First-principles data

Calculations on an individual Nb atom on the (0001) surface of Os with r2SCAN+rVV10 yield a distance to the closest Os atom at the energetically most favorable site of 2.46 Å, a vertical distance above the outermost atom of the clean surface, at the minimum-energy site of 1.88 Å, a Bader charge at the most stable site of 0.96 e, a magnitude of the adatom's Hirshfeld magnetic moment (spin only) at the lowest-energy site of 0.00 Bohr magnetons and an energy in the hcp hollow less that in the fcc hollow of -0.437 eV.